Calculated properties

formula & space group & functional & result \\
\hline
orthorhombic BaCu2P4 & Fddd & DFT-r2SCAN & E_form -0.58 eV per atom \\
rhombohedral Li2GeWO6 & R3 & DFT-PBEsol & high-frequency dielectric constant 5.31; minimum optical phonon frequency at q = 0 188 cm⁻¹; highest optical phonon frequency for q → 0 including the nonanalytic term 887 cm⁻¹; mean infrared-active phonon frequency 217 cm⁻¹ \\
monoclinic GaBrCl & C2/m & DFT-HSE06 & calculated E_g^dir 4.01 eV \\
hexagonal LaCdIn & P6_3mc & DFT-r2SCAN & V/N 28.1 Å³/atom \\
LaTi2O5F & Cm & DFT-r2SCAN & magnetic moment 0.00 Bohr magnetons per atom \\
rhombohedral SrCuH & R-3m & DFT-r2SCAN & mass per unit volume 4.35 g/cm3; E_coh 2.93 eV per atom; electronic DOS g(E_F) 0.339 per eV per atom \\
triclinic RbSb3O4I2 & P1 & DFT-r2SCAN & calculated band-gap energy 1.82 eV \\
rhombohedral Hf3HgB4 & R-3m & DFT-r2SCAN & calculated band-gap energy 0.00 eV \\
PbBrCl & P4/nmm & DFT-r2SCAN & high-frequency dielectric constant 5.47 \\
tetragonal ZnIn2SnN4 & I-42m & Slack's formula on r2SCAN's elastic constants & κ_L (Slack, 300 K) 6.8 W/m-K \\
rhombohedral Zr2Ta3Al & R-3c & DFT-r2SCAN & magnetic moment 0.00 Bohr magnetons per atom \\
trigonal Ni2HfS2 & P-3m1 & DFT-r2SCAN & V/N 14.0 Å³/atom \\